First-principles data

Within vdW-DF2, Mo4Ag3 (Fmmm) (remark: doubtful: it includes the strain energy of another functional's geometry) is found to have a heat of formation of 0.5 eV atom⁻¹.

AuGaSTe (R3m) was studied in DFT (LDA) (remark: doubtful: it includes the strain energy of another functional's geometry), where its heat of formation equals -0.2 eV atom⁻¹.

Within hybrid DFT (HSE06), intermetallic AuPbBi (Fddd) (remark: doubtful: it includes the strain energy of another functional's geometry) is found to have a heat of formation of 0.0 eV atom⁻¹.

RhNi3Al4 (P4/mmm) was studied in hybrid DFT (HSE06), where its heat of formation equals -0.9 eV atom⁻¹.